{"compound": "amorphous InGaZnO4 of low density (4.75 g/cm³)", "system": "O atom (of those within 4 Å) whose 1s level changes most at interstitial H (charge -1)", "method": "r2SCAN ΔSCF", "remark": "not checked against measurements; a learned potential made the glass; without the cell's charged background, about 0.2 eV higher per unit of positive charge; some sites aren't minima in HSE06; some sites include a lasting rearrangement of the glass; most sites probably have a lower form", "mean O 1s core-level binding-energy shift over 32 sites (relative to the O mean in the defect-free film) [eV]": -0.44, "O 1s core-level binding energy shift relative to the O average in the defect-free film (minimum over 32 sites) [eV]": -1.26, "O 1s core-level binding energy shift relative to the O average in the defect-free film (maximum over 32 sites) [eV]": 0.70, "O 1s core-level binding energy shift relative to the O average in the defect-free film, averaged over the 3 sites bonded to 2 Ga and 1 Zn [eV]": 0.07, "O 1s core-level binding energy shift relative to the O average in the defect-free film, averaged over the 3 sites bonded to 2 In and 1 Ga [eV]": -0.53, "O 1s core-level binding energy shift relative to the O average in the defect-free film, averaged over the 3 sites bonded to 2 In and 2 Ga [eV]": 0.17}
{"compound": "(101) face of alpha-cristobalite SiO2 carrying 4.9 hydroxyls per square nanometre as single silanols", "system": "O atom (in C6H17HfN2O2; bonded to H, O and Hf; donating an H bond to O) of the adsorbed product of the step O-Hf(NEtMe)3* + H2O2 → O-Hf(NEtMe)2(OOH)* + HNEtMe (earlier: Hf(NEtMe)4 binds at O-H and loses NEtMe as HNEtMe), adsorption density 0.61 nm⁻²", "method": "HSE06 ΔSCF on r2SCAN+rVV10 geometries", "remark": "not checked against measurements; the product may have lower forms; less sure, as electrons probably drifted into a level that the hole pulls down", "O 1s core-electron binding energy shift (ΔCEBE) from the O with bonded neighbours H and O in H2O2 vapour [eV]": -1.71}
{"compound": "amorphous In-Ga-Zn oxide (In:Ga:Zn = 4:1:1)", "system": "O atom (neighbours Ga at 1.89 Å (which has 4 O), Zn at 2.08 Å (4 O), In at 2.14 Å (6 O), In at 2.40 Å (6 O)), defect-free, quenched sample 3", "method": "r2SCAN ΔSCF", "remark": "not checked against measurements; a learned potential made the glass", "ΔBE(O 1s) relative to the O mean in the defect-free film [eV]": 0.86}
{"compound": "clean (100) surface of silicon with p(2×2) ordering of buckled dimers", "system": "O atom (bonded to C; one of 4 alike) of intact adsorbed Cr(CO)6, adsorption density 0.85 nm⁻²", "method": "r2SCAN ΔSCF on r2SCAN+rVV10 geometries", "remark": "not checked against measurements; less sure, as electrons probably drifted into a level that the hole pulls down", "O 1s core-electron binding energy shift (ΔCEBE) relative to O bound to C in an isolated Cr(CO)6 molecule [eV]": -1.30, "final-state term of ΔBE(O 1s) vs. gas-phase Cr(CO)6 (reference O bonded to C) [eV]": -1.35}